formula	symmetry	method	modulus of rigidity (G) [GPa]	Young's modulus of elasticity [GPa]
Al2CO	Pna21	r2SCAN+rVV10	92	233
orthorhombic Ag-Al compound Ag5Al3	Amm2	r²SCAN	40	106
cubic neptunium sesquicarbide	I-43d	r²SCAN	85	205
hexagonal SrNi6Ge4 (strontium nickel germanide)	P-6m2	r²SCAN	56	149
rhombohedral Bi2GeTe4	R3m	r2SCAN+rVV10	21	51
tetragonal Lu-Sn compound Lu11Sn10	I4/mmm	r²SCAN	39	100
AlVO4	Cmcm	r²SCAN	76	188
monoclinic Co2Ge2NSr2	C2/m	r²SCAN	39	96